Computed values

crystal, space group, case, theory, result
BaMg3, Fm-3m, "(110) facet, film thickness 16.5 Å", r²SCAN, average nearest-neighbor distance 3.272 Å; z_max − z_min of the slab's atomic positions 15.32 Å; minimum atomic pair distance r_min 3.068 Å
Ca2ScAg3, P4/mmm, "neutral Sc_i, vs. pure elements, 24 atoms/cell", PBEsol, formation energy E_f 2.76 eV